Simulation summary

We ran r2SCAN+D3(BJ) on neutral V_S (site 1 of 3) in ordered TiS1.5Se0.5 in P3m1 (relative to the pure elements, supercell of 24 atoms) and found that its formation energy E_f is 3.2 eV.
When neutral Te_Zn (site 1 of 3) in Zn3HgCd2Te6 in P3m1 (relative to the pure elements, supercell of 36 atoms) is calculated with PET-OMat-S (machine-learned potential), the formation energy E_f is 2.2 eV.
We ran PBE on neutral V_N (site 1 of 4) in ordered In0.75Al0.25N in Pm (relative to the pure elements, supercell of 32 atoms) and found that its formation energy E_f is 2.3 eV.
We ran PBEsol on neutral V_Cu in Al5CuMoW in P4/mmm (relative to the pure elements, supercell of 32 atoms) and found that its formation energy E_f is 1.5 eV.
When neutral V_Sb (site 2 of 4) in ordered Sb2Se1.5Te1.5 in P1 (relative to the pure elements, supercell of 30 atoms) is calculated with PET-OMat-S (machine-learned potential) (remark: doubtful: it includes the strain energy of another functional's geometry), the formation energy E_f is 1.3 eV.
When neutral Te_Cd in Cd2MgSTe2 in I-4m2 (relative to the pure elements, supercell of 30 atoms) is calculated with PBE, the formation energy E_f is 2.6 eV.
We ran rVV10 on neutral V_S (site 3 of 4) in ordered Mo0.75W0.25S2 in Imm2 (relative to the pure elements, supercell of 24 atoms) and found that its formation energy E_f is 3.1 eV.
We ran r2SCAN on neutral Ge_i in ordered Si0.5Ge0.5 in Pm (32-atom simulation cell, Si-rich chemical potentials) (remark: doubtful: it includes the strain energy of another functional's geometry) and found that its formation energy E_f is 3.5 eV.
When neutral V_N (next to 3 Ge and 1 Sn) in ordered Sn0.5Ge2Si0.5N4 in C2/m (relative to the pure elements, supercell of 28 atoms) is calculated with PBE, the formation energy E_f is 1.6 eV.
When neutral Se_Te in CrSeTe in P3m1 (relative to the pure elements, supercell of 27 atoms) is calculated with PET-OMat-S (machine-learned potential) (remark: doubtful: it includes the strain energy of another functional's geometry), the formation energy E_f is -0.4 eV.
When a neutral Sn vacancy in BaPbSn2O6 in Amm2 (30-atom cell, from the pure elements) is calculated with PBE, the formation energy E_f is 6.6 eV.
When neutral V_Se (site 2 of 4) in SnGe5Se6 in Pm (relative to the pure elements, supercell of 24 atoms) is calculated with PET-MAD-S 1.6 (machine-learned potential), the formation energy E_f is 2.1 eV.
We ran PET-MAD-S 1.6 (machine-learned potential) on neutral Ge_i in ordered Sn0.5Si2Ge1.5C in Cm (relative to the pure elements, supercell of 30 atoms) and found that its formation energy E_f is 2.7 eV.
When neutral V_Cl (site 1 of 2) in Li3Na3Cl4I2 in P2/m (relative to the pure elements, supercell of 24 atoms) is calculated with PBEsol, the formation energy E_f is 4.4 eV.
When a neutral P vacancy (site 1 of 2) in Ga4P3As in Amm2 (32-atom cell, from the pure elements) is calculated with MACE-MPA-0 (machine-learned potential), the formation energy E_f is 2.6 eV.
We ran MACE-MPA-0 (machine-learned potential) on neutral V_N (next to 1 Ge and 2 Si) in ordered Ge1.5Si1.5N4 in R3 (relative to the pure elements, supercell of 28 atoms) and found that its formation energy E_f is 3.2 eV.